DFT results

| formula | space group | case | method | remark | magnetic moment [Bohr magnetons per atom] |
|---|---|---|---|---|---|
| CrSb | - | slab cut parallel to the (101̄0) plane, thickness ~10 Å, Ge replacing the outermost Sb atoms | DFT-PBE | - | 1.37 |
| L21 MnNi₂Sb | - | (110)-oriented surface, 4.2 Å slab | DFT-PBEsol | - | 1.20 |
| CuScAsCl | R3m | 2D sheet, 2-layer slab | DFT (LDA) | - | 0.00 |
| BaMn₂Sb₂ | I4/mmm | (101)-oriented surface, 4.2 Å slab | DFT-PBE | not the ground state | 1.46 |
| V2TaNbO8 | Pmm2 | - | HSE03 | - | 0.33 |
| CeCu2SiGe | I4mm | - | DFT-r2SCAN | - | 0.17 |
| Fe₂AsCl | P4mm | 2D sheet, 2-layer slab | DFT (LDA) | - | 1.17 |
| L10 NiPt | P4/mmm | (110)-oriented surface, 9.5 Å slab | WC | - | 0.56 |
| FeNiP₄ | P2/m | - | DFT (LDA) | - | 0.09 |
| MoGeO₄ | Cmmm | (010)-oriented surface, 13.4 Å slab | DFT-r2SCAN | not the ground state | 0.25 |
| SrFePdGe2 | I-4m2 | - | DFT-PBEsol | - | 0.40 |
| CsCl-type MnRh | - | (110)-oriented surface, 10.6 Å slab | DFT-PBEsol | - | 2.02 |
| PtNi4 | C2/m | - | DFT-PBE | - | 0.59 |
| hcp Co | - | (0001)-oriented surface, 15.8 Å slab | DFT-PBE | - | 1.65 |
| MnSb₂F₁₂ | P1̄ | 2D sheet, 1L | rVV10 | - | 0.33 |
| VNiSi | F4̄3m | (110)-oriented surface, 5.8 Å slab | DFT-r2SCAN | doubtful | 0.15 |